trigonal Al$_{2}$Ni (P$\bar{3}$m1), neutral interstitial H atom (H$_{i}$), 27 atoms per supercell
functional: RPBE
density of states within about 0.4 eV of the Fermi level: 0.407 states/eV per atom

diamond (C), (111) facet, 14.4 Å thick hydrogen-passivated film
functional: DFT-PBE
distance between the film's outermost nuclei other than H: 12.85 Å
shortest distance between two atoms other than H: 1.538 Å